Computed values

When K2NpSbTe4 [P2/m] is calculated with r2SCAN+rVV10, the highest spin moment in any atom-centred sphere is 3.84 Bohr magnetons.

When Mg6ZnVO8 [No. 123] is calculated with r2SCAN+U, the electron density-of-states effective mass is 0.37 m₀, the effective density of states in the conduction band at 300 K is 5.6e+18 per cm³, the energy difference from the first conduction band to the next with the same spin is 1.83 eV, the hole effective mass m_h* is 4.0 m₀, the m_h* (DOS) is 5.5 m₀ and the effective density of states at the valence band edge at 300 K is 3.2e+20 per cm³.

We ran r2SCAN+U on Mg14FeAlO16 [No. 47] and found that its principal EFG component V_zz at the Fe site is -8.25 ×10²¹ V/m², its EFG asymmetry (Fe) is 0.55, its principal EFG component V_zz at the Al site is -4.35 ×10²¹ V/m², its EFG asymmetry (Al) is 0.62, its modulus of the aluminum nuclear quadrupole coupling e²Qq/h is 15.4 MHz and its Al NQR frequency ν_NQR (highest line) is 4.35 MHz.

We ran r2SCAN+rVV10 on Cs3Ba2UTe6 [No. 12] and found that its VB1–VB2 splitting in the spin channel of the VBM is 0.00 eV.